At the ωB97X-D3(BJ) level, the gas-phase oxidative addition TaHCp2 + HBr → TaH2Cp2Br shows a Hirshfeld charge on the Ta in the first reactant of 0.24 e, a Br-H distance (reacting bond in the second reactant) of 1.42 Å, a Br-H Mayer bond order (reacting bond in the second reactant) of 0.99 and a Hirshfeld charge on the Br in the second reactant of -0.10 e.